Calculated properties

Within ωB97M-V//ωB97X-D3(BJ), the gas-phase dissociative ionization e⁻ + InH2(NH3) → InH2⁺ + NH3 + 2 e⁻ (remark: not checked against measurements) is found to have a 0 K thermochemical limit for the reaction of 7.24 eV.